Within DFT-r2SCAN, a (001)-oriented orthorhombic Ag2Se surface (top layer Se, then Ag) is found to have a work function Φ of 5.14 eV.
Within r2SCAN+rVV10, the (101) surface of δ-GeS2 (I41/acd) (ending in S over S and Ge) is found to have a surface relaxation Δz of the outer S atoms (relative to the slab center, outward positive) of -0.31 Å.
a (11-21)-oriented GaPdU surface (P-62m, no. 189) (top layer PdGa, then U and, on the other side, top layer 2 Pd, then 2 U) was studied in DFT-r2SCAN, where its average surface formation energy equals 1.24 J/m² and its half the trace of the mean surface stress tensor (tensile positive) equals 1.1 N/m.
A terbium-for-praseodymium substitution in Cs3PmPr2S6 (C2/m, no. 12) (at the chemical potential limit most favorable to the defect) was studied in r2SCAN+rVV10 with HSE06 band edges, where its energy of defect formation with the Fermi level at the gap centre equals 0.07 eV.
A carbon-for-aluminum substitution neighboring a titanium-for-aluminum substitution in alpha-Al2O3 was studied in DFT-HSE06 (remark: C_Al–Ti_Al(0) has rearranged away from the named sites), where its ε(+2/0) − Ev equals 4.03 eV and its Ec − ε(+2/0) equals 4.08 eV.
a (101)-oriented H7K2O9P3 surface (P-1, no. 2) (top layer H (out of HO), then O, H, HO, P, O (out of HO) and P, from the bulk band edges) was studied in DFT-HSE06, where its E_vac − E_VBM equals 8.03 eV.
A nickel-for-zinc substitution in CdS2Zn (P-4m2, no. 115) (at the chemical potential limit most favorable to the defect) was studied in r2SCAN with HSE06 band edges, where its energy of defect formation with the Fermi level at the gap centre equals 0.45 eV.
A scandium-for-magnesium substitution in perovskite F3KMg was studied in r2SCAN with HSE06 band edges, where its emission bandwidth at 300 K for hole capture by a center of charge 0 equals 0.82 eV.
Interstitial H in SrO2 (Pnma) was studied in r2SCAN with HSE06 band edges (remark: further charges may be stable), where its unpaired-spin count for q = 0 equals 1 and its unpaired-spin count for q = -1 equals 0.00.
Within DFT-HSE06, the (0001) surface of 1T-HfS2 (P-3m1) (ending in S over Hf, from the bulk band edges) is found to have an E_vac − E_VBM of 6.84 eV.
A magnesium-for-hafnium substitution neighboring an yttrium-for-hafnium substitution in HfO2 (Pca2_1, no. 29) was studied in DFT-HSE06, where its total magnetic moment in charge state 0 equals 1 μ_B, its total magnetic moment in charge state -1 equals 0 μ_B and its total magnetic moment in charge state -3 equals 0 μ_B.
a (110)-oriented Ce2Cl3N surface (Ibam, no. 72) (top layer a half-occupied layer of Cl, then Cl, from the bulk band edges) was studied in r2SCAN+U, where its E_vac − E_VBM equals 4.78 eV.